## bare Cu(111), reaction Zr(NMe2)4 → Zr(NMe2)3* + NMe2* (Zr(NMe2)4 = tetrakis(dimethylamido)zirconium) at a full inhibitor layer of acetic acid (bound by AcOH → C2H3O2* + ½ H2; 6.7 per nm²), 1.48 nm² cell, gas at 10 Pa
transition-state theory on rev-vdW-DF2//r²SCAN+rVV10 results
remark: not checked against measurements; a surface atom is drawn up, over an unknown barrier; an unconfirmed saddle; the inhibitors move aside, over an unknown barrier; the product can fall back, so it assumes a further step that takes 1 s; with estimated vibrations
log10 of the net rate per site in s⁻¹, ignoring competing reactions (150 °C): -22.6
log10 of the net rate per site in s⁻¹, ignoring competing reactions (250 °C): -21.7
log10 of the net rate per site in s⁻¹, ignoring competing reactions (350 °C): -21.0

## InGaZnO4 quenched into the amorphous state at 270 K ps⁻¹, O atom (bonded to 1 In, 1 Ga and 1 Zn at 1.87 to 2.05 Å), defect-free, quenched sample 7
r2SCAN results
remark: such values missed their lab check; a learned potential made the glass
quadrupole coupling C_Q of ¹⁷O: 5.46 MHz
field-gradient asymmetry η: 0.22

## θ-CuAl2(001) slab with one Hf atom substituted at the Cu site 1.0 Å below its Al-terminated surface
rev-vdW-DF2 results
remark: this method missed its lab check on pure metals; a whole plane shifted sideways, so it may depend on the slab's size
substitution energy (Hf taken from solid Hf, Cu returned to solid Cu): 0.75 eV

## diamond cubic silicon [Fd-3m, #227], gold at a substitutional site adjacent to hydrogen in an interstitial position, net spin 1 μB at charge -1 and 0 μB at charge -2
DD-r²SCAN + one-dimensional multiphonon theory with HSE06 coupling results
remark: such values missed their lab check badly, and real capture can be far faster
direct multiphonon capture cross-section at 300 K (electron capture at charge -1): 2.4e-17 cm²

## the 180° domain wall on (10-10) in wurtzite Zn0.667Mg0.333O, the zigzag inversion boundary IDB*, one random arrangement of 216 sites
r²SCAN on r²SCAN+rVV10 geometries results
remark: not checked against measurements
wall energy: 153 mJ/m²
mean barrier for the wall to move one step, held flat: 215 mJ/m²

## the aqueous cleavage of the Si-Si bond of SiH2(SiH3)-SiH3 (a cluster model of silicon) by HF, 3 further explicit waters, etchant at 1 mol/L, direct path with no adduct
PBE0-D3(BJ)/SMD//B3LYP-D4 results
remark: this method missed its lab check; the change with temperature is unreliable
log10 of the Eyring rate per bond in s⁻¹ (80 °C, 1 mol/L of etchant): -4.4

## gas-phase reaction Zr(NEt2)(OMe)3 → Zr(OMe)3 + NEt2
a collision-limit estimate on r²SCAN-D4//PBE0-D3(BJ) results
remark: not checked against measurements
log10 of an upper bound on the high-pressure rate constant in s⁻¹ (200 °C): -16.0
log10 of an upper bound on the high-pressure rate constant in s⁻¹ (300 °C): -9.7
log10 of an upper bound on the high-pressure rate constant in s⁻¹ (400 °C): -5.2

## gas-phase reaction TaCpCl4 → TaCl4 + Cp
r²SCAN-D4//PBE0-D3(BJ) results
remark: not checked against measurements
bond dissociation enthalpy at 298 K: 258.9 kJ/mol